DFT results

At the r2SCAN+rVV10 with HSE06 band edges level, P63/mmc PtSn(10-11) on Fm-3m CsH(100) (remark: this method failed a lab check: a barrier's change between two metals on one substrate) shows an electron injection barrier of 0.724 eV and a hole injection barrier of 2.50 eV.
According to r2SCAN+rVV10, a film of Fm-3m Pt(100) on P4₃2₁2 ZnP₂(001) has a shortest interatomic distance across the interface of 2.20 Å and a dipole potential step across the interface of 1.59 eV.
According to HSE06 + spin-orbit coupling, Ge/Si0.1875Ge0.8125 on Ge0.90625Sn0.09375(001) has a conduction band offset ΔEc (positive if lower in Ge) of -0.0134 eV, a valence band offset ΔEv (positive if lower in Si₀.₁₈₇₅Ge₀.₈₁₂₅) of 0.0980 eV, a calculated band gap Eg of Ge of 0.506 eV and a calculated band gap Eg of Si₀.₁₈₇₅Ge₀.₈₁₂₅ of 0.590 eV.
At the r2SCAN+rVV10 level, a film of P-62m Pd₂Ge(11-21) on P-62m Pt₂Ge(11-21) shows a work of separation of 3.04 J m-2, a shortest interatomic distance across the interface of 2.40 Å and a V_CPD of -0.309 eV.
At the r2SCAN+rVV10 level, a film of I-42d ZnGeAs₂(100) on Fd-3m Si(100), coincidence cell 2 shows a shortest interatomic distance across the interface of 2.37 Å.
At the DFT-r2SCAN level, InTi₃N₂ (P6₃/mmc) shows a volume per atom of 13 Å³ per atom.
At the r2SCAN+rVV10 level, a film of Fm-3m K₂Se(111) on Pm-3m SrTiO₃(100) shows a work of separation of 0.435 J m-2, a shortest interatomic distance across the interface of 2.73 Å and a dipole potential step across the interface of -1.64 eV.
At the r2SCAN+rVV10 with HSE06 band edges level, the Pa-3 SrN₂O₆(110)/P6₃mc CdSe(11-20) interface shows a valence band offset ΔEv (positive if lower in CdSe) of -3.41 eV and a conduction band offset ΔEc (positive if lower in CdSe) of 0.914 eV.